Computed values

We ran r²SCAN+U on beta-manganese dioxide [P4₂/mnm] and found that its energy gain of noncollinear order over the lowest collinear state is 1.1 meV per magnetic atom, its noncollinear stabilization energy with the crystal structure held fixed is 1.1 meV per magnetic atom, its noncoplanar stabilization energy relative to the most stable coplanar or collinear spin configuration is 0.0 meV per magnetic atom, its E(trial's own order) − E(lowest order found, collinear or not) is 1.1 meV per magnetic atom, its angle between moments on the nearest non-collinearly aligned neighbours is 72 degrees and its m_net per magnetic atom (spins free to rotate) is 0.00 Bohr magnetons.